DFT results

HfV₂TiSi₈ (Cm, No. 8); DFT (r2SCAN); ⟨d⟩ from the V site to its 10 NNs: 2.630 Å
W₃VGeSi₇ (Cm, No. 8); DFT (r2SCAN); ⟨d⟩ from the V site to its 10 NNs: 2.596 Å
TiVGe2Si2 (C2); DFT (r2SCAN); ⟨d⟩ from the V site to its 10 NNs: 2.682 Å
W2VGe2Si4 (C2/m); DFT (r2SCAN); ⟨d⟩ from the V site to its 10 NNs: 2.610 Å
W₂V₂Ge₃Si₅ (Pm, No. 6); DFT (PBEsol); ⟨d⟩ from the V site to its 10 NNs: 2.595 Å